Q: What does r²SCAN give for Mg2Ti3O8 [P4332]?
A: The volume is 11.5 Å³/atom.

Q: What does r²SCAN give for trigonal Hf4Ge2N3 [#164]?
A: The volume is 14.0 Å³/atom.

Q: What does r²SCAN give for Ti6Sn4W3MoO32 [P1]?
A: The volume is 11.4 Å³/atom.

Q: What does r²SCAN+rVV10 give for CaBeSi2S6 [P4/nbm]?
A: The volume is 21.1 Å³/atom.